First-principles data

ZrSiSb in P4/nmm was studied in r²SCAN, where its E_f equals -0.63 eV/atom.
Y31ZrAg32 in Im-3m was studied in r²SCAN, where its E_f equals -0.31 eV/atom.
monoclinic IrO9V3 in C2/c was studied in r²SCAN, where its E_f equals -2.16 eV/atom.
rhombohedral InSe in R3m was studied in HSE06+D3, where its E_f equals -0.60 eV/atom. Experimentally, it has a formation enthalpy of -0.6115 eV/atom (rhombohedral, 298 K).
monoclinic OS13Sc10 in Pm (ISPIN = 1) was studied in r²SCAN, where its E_f equals -2.25 eV/atom.
Within GGA-PBEsol, tetragonal CaRh3Ti2 in P4/mmm is found to have an E_f of -0.68 eV/atom.
rhombohedral BiSbTe3 in R3m was studied in vdW-DF-cx, where its E_f equals -0.17 eV/atom.
hexagonal Cr12P7 in P-6 (ISPIN = 1) was studied in r2SCAN+rVV10, where its E_f equals -0.26 eV/atom.